Q: What does r2SCAN+rVV10 give for monoclinic Ti₂CrSe₆ [C2/m] (remark: metallic, and in good metals electrons carry most of the heat)?
A: The Pugh's ratio B/G is 2.22, the vl is 3.34 km s⁻¹, the transverse sound velocity is 1.77 km s⁻¹, the average elastic wave velocity vm is 1.98 km s⁻¹, the Debye characteristic temperature is 210 K and the lower limit of lattice thermal conductivity is 0.49 W/(m K).

Task: estimate the HSE06 result for NbSeSBr2 [P-1].
Answer: computed minimum direct energy gap 2.34 eV and computed electronic band gap Eg with SOC included 2.27 eV

Q: What does r2SCAN+rVV10 give for triclinic C₂₀H₂₆N₄O₆ [P1̄]?
A: The average atomic basin volume of carbon from Bader analysis is 8.5 Å³, the average atomic basin volume of hydrogen from Bader analysis is 5.3 Å³, the average atomic basin volume of oxygen from Bader analysis is 17.5 Å³ and the average atomic basin volume of nitrogen from Bader analysis is 15.2 Å³.

Task: estimate the r2SCAN result for orthorhombic CuPtRuNb [Pmmm].
Answer: Cu 3d orbital occupancy per atom 9.7 and centroid of the occupied Cu 3d PDOS (EF = 0) -3.31 eV

Q: What does r2SCAN give for tetragonal AgPt₆W [P4/mmm]?
A: The imaginary part of the interband dielectric function at 0.5 eV is 51, the imaginary part of the interband dielectric function at 0.75 eV is 76, the imaginary part of the interband dielectric function at 1 eV is 62, the imaginary part of the interband dielectric function at 1.25 eV is 53, the imaginary part of the interband dielectric function at 1.5 eV is 45 and the imaginary part of the interband dielectric function at 2 eV is 50.

Task: estimate the r2SCAN result for hexagonal FeHf₆Si₂ [P6̄2m].
Answer: abs(m_spin) on Fe (SOC) 1.77 μ_B and total spin magnetic moment with spin-orbit coupling 2.18 μB per formula unit

Q: What does r2SCAN+rVV10 give for the 121Sb Mössbauer spectrum of BiSbTe3 [R3m]?
A: The isomeric shift of Sb referred to InSb is -6.30 mm/s, the signed quadrupole coupling constant (QCC) of Sb is -0.11 mm/s, the Sb-site Vzz is 0.25 ×10²¹ V/m² and the asymmetry parameter of the electric field gradient at Sb is 0.00.

Q: What does r2SCAN give for rhombohedral Fe₈MnTa₃ [R3m]?
A: The plasma energy ħω_p is 3.12 eV, the vF,rms is 3.00 ×10⁵ m/s, the figure of merit ρ0λ is 15.9 ×10⁻¹⁶ Ω m², the minimum plasma energy ħω_p is 2.85 eV, the maximum plasma frequency is 3.25 eV and the best-axis ρλ is 14.6 ×10⁻¹⁶ Ω m².

Task: estimate the r2SCAN result for tetragonal Co₂CaP₂ [I4/mmm].
Answer: abs(CQ) for Co 21.7 MHz, position of the highest-frequency peak in the cobalt NQR spectrum 4.65 MHz, P-site Vzz 5.94 ×10²¹ V/m² and asymmetry parameter of the electric field gradient at P 0.00

Q: What does r2SCAN give for Sc2Fe [C2/m]?
A: The computed band gap is 0.00 eV.

Q: What does r2SCAN give for CrFe2GaC [P4/mmm]?
A: The g(EF) is 0.58 per eV per atom.

Task: estimate the r2SCAN+rVV10 result for rhombohedral Y₂CBr₂ [R3̄m].
Answer: electron effective mass m* 0.57 m₀

Task: estimate the r2SCAN result for Sr2CaPt9 [R-3m].
Answer: worst-axis resistivity scaling figure of merit ρ0 × λ 35.1 ×10⁻¹⁶ Ω m²

Task: estimate the r2SCAN result for cubic TaZnBa₂O₆ [Fm3̄m].
Answer: O 2p orbital occupancy per atom 5.1 and centroid of the occupied O 2p PDOS (EF = 0) -1.84 eV

Q: What does HSE06 give for monoclinic K₂Se₅ [C2/m]?
A: The computed band gap is 1.36 eV.

Task: estimate the r2SCAN+U result for rhombohedral CoSiB₂O₆ [R3̄].
Answer: local magnetic moment on Co 2.66 μ_B